Computed values

formula; symmetry; system; functional; remark; result; experimental value
Al2CuNiCo(11-20) surface; #156; 7.8 Å film; LDA; doubtful: it includes the strain energy of another functional's geometry; surface energy γ 1.91 J m-2; -
InKCs2Cl6(110) surface; #225; 15.4 Å film; HSE06; -; surface energy γ 0.16 J m-2; -
Pd3V(0001) surface; #194; 8.8 Å film; MEAM (force field); -; surface energy γ 1.82 J m-2; -
PdMnP; #129; neutral Pd-site vacancy, 24-atom cell; PBEsol; -; "DOS near EF (about ±0.4 eV) 0.539 states/eV per atom; spin polarization near the Fermi level -29.12 %; net spin magnetization integrated over the cell 14.79 Bohr magnetons; largest on-site spin moment 1.878 Bohr magnetons"; -
Mg4Si3GeP2As6; #1; -; PET-OMAD-S (machine-learned potential); -; bulk modulus 62 GPa; -
Ag3SF2; #12; Br at the S position, 1 in 5; vdW-DF-C09; doubtful: it includes the strain energy of another functional's geometry; energy of substitution -0.77 eV; -
Al5Pd6(001) surface; #71; 19.3 Å film; PET-OMat-S (machine-learned potential); -; surface energy γ 1.19 J m-2; -
Sn2AgSe3(010) surface; #71; 8.6 Å film; PBEsol; -; DOS near EF (about ±0.2 eV) 0.407 states/eV per atom; -
In3GaAs2Sb2; Amm2; -; WC; -; formation energy from the elements -0.12 eV atom⁻¹; -
V4AuSiC2; P-6m2; (11-20) surface, 4.4 Å film; r2SCAN; -; surface energy γ 2.47 J m-2; -
Bi3PtBa; #1; Cs at the Ba position, 1 in 6; HSE06; -; energy of substitution 1.86 eV; -
ScYSe2; #164; neutral Se-site vacancy, 36-atom cell; optB88-vdW; -; DOS near EF (about ±0.4 eV) 0.704 states/eV per atom; -
Pt3SnS4Se4; #164; Cl at the S position (site 1 of 2), 1 in 16; SCAN+rVV10; doubtful: it includes the strain energy of another functional's geometry; energy of substitution 0.81 eV; -
CdK2SiTe4; -; thin (100)-oriented layer, about 13 Å thick (on the ordered crystal's own axes); LDA; -; conduction band minimum below the vacuum level 4.07 eV; -
Mg4In3; Immm; (001) surface, 11.1 Å film; PBEsol; doubtful; DOS near EF (about ±0.2 eV) 0.484 states/eV per atom; -
spinel WAg2O4; -; -; PBEsol; -; formation energy from the elements -1.20 eV atom⁻¹; WAg2O4 (phase not stated): formation enthalpy -221.2 kcal/mol, or -1.37 eV/atom (298 K)
Sn4Cu2Ni; #12; -; PBEsol; -; lowest ω_opt(Γ) (< 0 if imaginary) 73.42 cm-1; -
Ta7Se12; #12; 2D slab, 2 layers; rVV10; -; DOS near EF (about ±0.2 eV) 0.522 states/eV per atom; -
Ag2BaSiSe2Te2; #5; neutral Si antisite on the Te site, 32-atom cell; BEEF-vdW; -; "computed largest energy gap near the Fermi level 0.688 eV; computed gap between the highest occupied and lowest unoccupied levels 0.000 eV"; -
MoCrF6; #148; -; r2SCANh; -; "computed largest energy gap near the Fermi level 2.580 eV; computed gap between the highest occupied and lowest unoccupied levels 2.580 eV; largest on-site spin moment 2.938 Bohr magnetons"; -
In3CuRh2La3(10-10) surface; #189; 6.5 Å film; r2SCAN; -; DOS near EF (about ±0.2 eV) 0.641 states/eV per atom; -
NiYO3; #167; neutral Y-site vacancy, 40-atom cell; r2SCAN; doubtful: the cell's symmetry or starting geometry may have kept it from a lower structure; "average outward breathing displacement of the defect's nearest neighbours 0.004 Å; maximum change in position of a host atom 0.223 Å"; -
PtCoZr4(100) surface; #97; 9.7 Å film; HSE06; -; computed band gap Eg 0.00 eV; -
ZnCdI4; #115; Cu at the Zn position, 1 in 4; DSH; doubtful; "net spin magnetization integrated over the cell 1 Bohr magnetons; largest on-site spin moment 0.170 Bohr magnetons"; -